- NbMoTi2O8 in No. 21, (001) in-plane biaxial strain of -3%: r2SCAN a-axis length 5.329 Å, unit-cell edge length b 9.498 Å, c lattice constant 5.694 Å, density ρ 4.755 g/cm^3, average nearest-neighbor distance ⟨dNN⟩ 1.964 Å, minimum first-shell coordination distance d_min of Nb 1.950 Å
- Hf2VSi2Ge in No. 65: r2SCAN a-axis length 3.752 Å, unit-cell edge length b 4.641 Å, c lattice constant 11.18 Å, density ρ 9.159 g/cm^3, average nearest-neighbor distance ⟨dNN⟩ 2.598 Å
- C10H8Br2F2Sb2Pt in No. 2, (100) in-plane biaxial strain of +1%: HSE06+D3 a-axis length 3.986 Å, unit-cell edge length b 8.923 Å, c lattice constant 10.16 Å, density ρ 3.563 g/cm^3, average nearest-neighbor distance ⟨dNN⟩ 1.355 Å, minimum first-shell coordination distance d_min of C 1.080 Å
- CdGeO3 in R-3c: PBEsol a-axis length 5.279 Å, c lattice constant 12.93 Å, density ρ 7.440 g/cm^3, average nearest-neighbor distance ⟨dNN⟩ 1.974 Å, minimum first-shell coordination distance d_min of Ge 1.921 Å, maximum distance from Ge to its first-shell neighbors 1.921 Å [lab value: CdGeO3 (diopside type, C2/c): density 5.7 g/cm³ (direct density measurement)]
- Ta2RuCo in No. 123, under 12 GPa: PBEsol a-axis length 3.024 Å, c lattice constant 6.170 Å, density ρ 15.36 g/cm^3, average nearest-neighbor distance ⟨dNN⟩ 2.614 Å, minimum first-shell coordination distance d_min of Ru 2.685 Å, maximum distance from Ru to its first-shell neighbors 3.085 Å
- Sn2NiF6 in P-3, spins ferromagnetic: r2SCAN+rVV10 a-axis length 5.802 Å, c lattice constant 4.272 Å, density ρ 5.467 g/cm^3, average nearest-neighbor distance ⟨dNN⟩ 2.079 Å
- ordered WReS3.5Te0.5 in No. 6: r2SCAN+D3(BJ) a-axis length 5.511 Å, unit-cell edge length b 3.201 Å, c lattice constant 12.68 Å, density ρ 8.109 g/cm^3, average nearest-neighbor distance ⟨dNN⟩ 2.415 Å, lattice parameter β (conventional cell) 90.20 °
- FeCo3Ni12 in No. 123: PBEsol a-axis length 3.466 Å, c lattice constant 13.89 Å, density ρ 9.320 g/cm^3, average nearest-neighbor distance ⟨dNN⟩ 2.448 Å